Computed values

According to DD-PBE0, interstitial O in amorphous InGaZnO4 of low density (5.24 g/cm³) (at a site where it rests at charge 0 as a peroxide ion, with O bonded to Ga at 1.89 Å, Zn at 2.11 Å, and O bonded to Ga at 1.93 Å, Zn at 2.18 Å) (remark: a learned potential made the glass; not checked against measurements, and a related check on crystals missed; a single hole may be bound too weakly; one site in one model; a lower form of another sort isn't counted) has an E_CBM - E(0/1−) of 0.73 eV, an E_CBM - E(1−/2−) of 2.46 eV, an E(0/1−) - E_VBM of 3.00 eV and an E(1−/2−) - E_VBM of 1.28 eV.

At the r²SCAN level, silicon-on-palladium-site plus palladium monovacancy pair in PdSi (#62) (remark: this method missed its lab check on diffusion in compounds; a lower path may exist) shows an activation energy for migration along [100] of 2.19 eV, an activation energy for diffusion along a (formation + migration), stoichiometric crystal at 300 °C of 4.25 eV, an Em along b of 1.28 eV, an activation energy for diffusion along b (formation + migration), stoichiometric crystal at 300 °C of 3.34 eV, an activation energy for migration along [001] of 2.19 eV and a Q∥c (formation plus migration), stoichiometric crystal at 300 °C of 4.25 eV.

At the rev-vdW-DF2 level, gaseous Al(C8H20N3)Cl2 (C8H20N3 has SMILES CN(C)CC[N-]CCN(C)C) (from the crystal with space group P21/c, 4 formula units per primitive cell, hypothetical packing copied from the Ga analogue, an ordered model of a disordered crystal) shows a dipole moment of 3.56 D, a mean bond length ⟨d(Al–Cl)⟩ of 2.184 Å and a mean bond length ⟨d(Al–N)⟩ of 2.056 Å.

According to PBE0-D3(BJ)//ωB97X-D3(BJ), the gas-phase ion-pair formation e⁻ + ZnCl(dmp) → ZnCl⁻ + dmp⁺ (rearranged) + e⁻ (dmp: 3-dimethylaminopropyl) (remark: not checked against measurements) has a thermodynamic threshold (T = 0 K) of 6.42 eV.

According to HSE, MnP-type MoAs (at the r2SCAN equilibrium geometry, lattice constants ordered b < a < c) has a product of bulk resistivity and electron mean free path for current along a, with constant mean free path of 16.8 ×10⁻¹⁶ Ω m², a ρλ along the b axis at constant λ of 19.3 ×10⁻¹⁶ Ω m², a c-axis ρ₀λ figure of merit in the constant-mean-free-path approximation of 31.8 ×10⁻¹⁶ Ω m² and a product of bulk resistivity and electron mean free path ρ0λ (constant λ, conductivity averaged over directions) of 21.0 ×10⁻¹⁶ Ω m².

At the ωB97M-V/C-PCM//B3LYP-D4 level, the reaction in which Br2 in water oxidizes the indium–antimony bond of the InSb model cluster InCl2(H2O)-SbH2 (+3 explicit H2O, 1 M etchant, 1-step oxidation) (remark: this method missed its lab check; includes the metal's uptake of water; the metal may hold too few waters) shows a reactant-complex free energy at 25 °C, referenced to the free reactants of 55.2 kJ mol⁻¹ and a G_rel of the product complex (25 °C, reference: infinitely separated reactants) of -231.4 kJ mol⁻¹.

According to r²SCAN ΔSCF, a Zn atom (neighbours O at 1.95, 2.00, 2.04 and 2.10 Å; nearest metal Zn at 2.79 Å; 2.59 Å from the defect) at interstitial H (charge +1; as a hydroxyl; nearest metals Zn at 2.4 Å, Zn at 2.6 Å, Zn at 2.6 Å, Zn at 2.6 Å and Zn at 2.7 Å) in amorphous In-Zn oxide (In:Zn = 1:2) (remark: not checked against measurements; a learned potential made the glass; the structure isn't a minimum in HSE06; without the cell's charged background, about 0.2 eV higher per unit of positive charge) has an EB(Zn 2p) − ⟨EB(Zn 2p, defect-free film)⟩ of 0.48 eV.

According to optB88-vdW//rev-vdW-DF2, the surface step Al(CH3)3* + TaBr5* → Al(CH3)3Br* + TaBr4* on the aluminum-terminated (110) face of Al3Ta (remark: this method puts whole depositions too far uphill) has a ΔrE for separately adsorbed species of -0.87 eV.

According to rev-vdW-DF2//r²SCAN+rVV10, the reaction Al* + 3 F* + C2H6(g) → Al vacancy + AlF2(C2H5)(g) + HF(g) at a top Al atom (originally bonded to 4 F and 2 O) on amorphous AlOF model (rebuilt surface geometry, in-plane cell area 1.39 nm²) (remark: r2SCAN+rVV10 missed its lab check on which materials etch; one site of one small amorphous model) has a total reaction energy per atom removed of 6.43 eV.

At the transition-state theory on r²SCAN+rVV10 (no better than guessing on published processes) level, the initial uptake of tetrakis(dimethylamido)hafnium after the inhibitor aniline (100 Pa; a full layer wherever it stays) on clean W(110) vs. AlN(0001) with 75% of the top-layer Al atoms capped by NH2 and the other 25% by NH3 (precursor pressure of 10 Pa) (remark: this method missed its lab check on sticking probabilities; first steps on ideal surfaces, not a film's selectivity; this approach missed its lab check on selectivity; uptake on W(110) is rough) shows a log10[uptake rate on W(110) / uptake rate on AlN] at 150 °C of 4.4, a log10[uptake rate on W(110) / uptake rate on AlN] at 250 °C of 3.1 and a log10[uptake rate on W(110) / uptake rate on AlN] at 350 °C of 2.2.

At the ωB97X-D3(BJ) level, gaseous Ag(Me-amd)⁻ (doublet, rearranged, anion of: (N,N'-dimethylacetamidinato)silver) shows an energy of zero-point vibrations of 3.538 eV.

According to transition-state theory on r²SCAN+rVV10 (no better than guessing on published processes), the initial uptake of bis(ethylcyclopentadienyl)ruthenium after the inhibitor 1-octanethiol (100 Pa; a layer with a one-molecule gap in each cell wherever it stays) on Cu(111) (bare) versus SiOCH, represented by methylated amorphous SiO2 with 2.8 Si–CH3 and 1.4 OH per nm² (precursor pressure of 10 Pa) (remark: this method missed its lab check on sticking probabilities; first steps on ideal surfaces, not a film's selectivity; one patch of a glass that a learned potential made; the limits are for a further step that takes 1 s or no time; the slab may have a lower form; this approach missed its lab check on selectivity; uptake on Cu(111) is rough; uptake on SiOCH may be too high) has a lower estimate of log10 of the relative uptake rate, Cu(111) vs. SiOCH, at T = 150 °C of -22.7, a lower estimate of log10 of the relative uptake rate, Cu(111) vs. SiOCH, at T = 250 °C of -15.8, an upper estimate of log10 of the uptake rate on Cu(111) relative to SiOCH at 150 °C of -7.3 and an upper estimate of log10 of the uptake rate on Cu(111) relative to SiOCH at 250 °C of -6.6.

According to r²SCAN+rVV10, a loss peak (mostly the O-H stretch of weakly hydrogen-bonded OH bonded to Si) in the infrared difference spectrum (after less before, reacting groups only, field normal to the surface, 20 cm-1 line width) of the step O-H* + HfCl4 → O-HfCl3* + HCl on low-cristobalite SiO2(101) (single-silanol coverage: 4.9 nm⁻²) (in-plane cell area of 1.6 nm²) (remark: such values missed their lab check in r2SCAN+rVV10; the product may have lower forms) has a vibrational frequency in the harmonic approximation of 3696 cm-1.

At the r²SCAN + defect scattering theory level, Al2Y (#227) (remark: not checked against measurements; this defect holds the excess only below a site fraction of about 1e-12 at 400 °C) shows a Δρ0 per at.% excess Y, Al-vacancy-compensated, dilute limit of 77.7 micro-ohm cm.

At the scalar-relativistic ωB97M-V level, a two-atom system of uncharged Fe and Au in free space (lowest-energy state found, zero impact parameter, as a function of c.m. collision energy) (remark: not checked against measurements) shows an internuclear separation at closest approach for E = 1000 eV of 0.652 Å and an internuclear separation at closest approach for E = 3000 eV of 0.4741 Å.

According to r²SCAN with HSE06 band edges, interstitial Cl in wurtzite BeO (P63mc) (remark: a lower state may be missing; the guest may have taken a host atom's site; such peaks were too low in GaN) has a peak emission energy Eem for electron capture at charge 0 (if radiative) of 2.79 eV.

According to PBE0-D3(BJ)//ωB97X-D3(BJ), the gas-phase dissociative ionization e⁻ + SiH2(NEt2)2 → SiH2(NEt2) + NEt2⁺ (rearranged) + 2 e⁻ (remark: not checked against measurements) has a thermodynamic threshold (T = 0 K) of 8.89 eV.

According to HSE06 (relaxed in HSE06), F_O in amorphous Ga-Zn oxide (Ga:Zn = 2:1) (O site, defect-free cell: d(O–Zn) = 1.93, 2.08 Å, d(O–Ga) = 1.93, 1.95 Å) (remark: a learned potential made the glass; not checked against measurements; one site in one model; may include the glass's own relaxation) has an E_CBM - E(1+/1−) of -0.13 eV.

At the r²SCAN level, LuSn2 (#63) (r2SCAN cell and atomic positions, with b > a > c) shows a ballistic-limit conductance per cross-sectional area, current crossing the (111) plane of 0.522 ×10¹⁵ S/m².

According to r²SCAN ΔSCF on r²SCAN+rVV10 geometries, a C atom (in C5H6F3O2; bonded to H and 2 C) of reacted trifluoroacetylacetone (enol) (turned into C5H6F3O2 (with H from the slab, on Si)) on silicon (100) surface in the 2×1 reconstruction with one hydrogen atom bonded to each dimer atom (θ = 0.85 nm⁻²) (remark: not checked against measurements; other products may be lower) has a core-level C 1s binding-energy shift (relative to C bonded to H and 2 C in gaseous Htfac) of -2.04 eV, an initial-state part of the C 1s shift (relative to C bonded to H and 2 C in gaseous Htfac) of -0.74 eV and a final-state (screening) part of the C 1s shift (relative to C bonded to H and 2 C in gaseous Htfac) of -1.30 eV.

According to optB88-vdW//rev-vdW-DF2, cleavage of hydrogen from surface-bound CH3NH2, with CH2NH2 and H both staying adsorbed, on NiSi2(111) terminated by silicon (remark: the same calculation in rev-vdW-DF2 missed its lab check) has a transition-state energy relative to the adsorbed reactant of 1.99 eV and a transition-state energy relative to the gas-phase reactant of 0.92 eV.

At the r²SCAN+rVV10 level, Mg and Si co-doped wurtzite GaN (4.17% and 4.17% of cation sites, respectively) (zero stress, one Ga44Mg2Si2N48 special quasirandom structure (SQS), single-domain) (remark: not checked against measurements) shows an e33 of 0.82 C/m², an e31 of -0.45 C/m², an e15 of -0.32 C/m² and an e31,f piezoelectric coefficient of a substrate-clamped film of -0.65 C/m².

According to harmonic transition-state theory on r²SCAN+rVV10//rev-vdW-DF2, the reaction Mo((CH3)3CN)2(N(CH3)2)2* + O* → Mo((CH3)3CN)2(CH3NCH2)(N(CH3)2)* + OH* on Mo(111) (remark: the same calculation in rev-vdW-DF2 missed its lab check on barriers) has a log10 of the forward rate coefficient in s⁻¹ per surface site at 200 °C, for unit coverages of the reactants of 6.9, a log10 of the forward rate coefficient in s⁻¹ per surface site at 300 °C, for unit coverages of the reactants of 7.9, a log10 of the forward rate coefficient in s⁻¹ per surface site at 400 °C, for unit coverages of the reactants of 8.6 and a lg(k_rev/s⁻¹) at 300 °C, site-normalised, unit coverages of 4.9.

According to r²SCAN, Al on V's site in Al3V (I4/mmm) (D022 structure) has a defect relaxation volume (256-site supercell) of 7.0 Å3 and a shortest defect–Al distance of 2.72 Å.